Computed values

* oxygen vacancy in amorphous indium–gallium–zinc oxide (In:Ga:Zn atomic ratio 1:1:4), 156-atom cell, configuration 1, Fermi energy at the conduction band edge, ½O2 reference: HSE06 (remark: a learned potential made the glass; not checked against measurements) ΔEf of the most stable configuration among the sites, q = +2 2.20 eV, ΔEf of the most stable configuration among the sites, q = 0 2.29 eV
* dried amorphous SiO2, with strained, exposed Si and 1.4 free OH per nm², surface O atom (bonded to 2 Si, and to Hf of the adsorbate; 2.4 Å below the adsorbate-free surface's top heavy atom) beside reacted Hf(OMe)4 (split into C3H9HfO3 (on O and Si) and CH3O (on Si)), coverage 0.69 per nm²: r2SCAN on r2SCAN+rVV10 geometries (remark: one small patch, and a learned potential made the glass; the surface is metastable, as it has a lower form; other products may be lower) ground-state QTAIM charge of O -1.61 e, final-state partial charge on O from Bader analysis, including the charge of the core hole -0.92 e